Simulation summary

Calculations on Bi substituting for W in NbWCN (Pmm2) (25% Bi) with PW91 yield a density of electronic states g(E) within roughly 0.4 eV on either side of the Fermi level of 0.267 states/eV per atom.
With PBEsol, we obtain for Mo₄Re (C2/m) a density of electronic states g(E) within roughly 0.2 eV on either side of the Fermi level of 0.828 states/eV per atom.
With PBEsol, we obtain for the Ta₂As₃P (010) surface (Cm) (6.7 Å slab) a work function Φ of 4.64 eV.
Calculations on the Pt₂Ga₃ (0001) surface (P3̄m1) (5.2 Å slab) with PBEsol yield a γ_surf of 1.15 J/m².
In experiments on bulk InGaP2 (phase not stated), the band gap is 1.86 eV (lattice-matched to GaAs; varies with ordering). Calculations on the InGaP₂ (112̄0) surface (P3m1) (6.0 Å slab) with LAK yield a computed band gap of 1.53 eV.
With PBE+D3(BJ), we obtain for TaSSe (P2₁/m) a ΔH_f of -0.97 eV/atom.
With WC, we obtain for a neutral Se-site vacancy (VSe) (site 2 of 3) in a sheet of diantimony triselenide (Sb₂Se₃) (simulation box of 30 atoms) a VBM depth below vacuum of 5.01 eV.
Calculations on Mg3ZnCd2Te6 (P31m) with PBEsol yield a bulk elastic modulus of 40 GPa.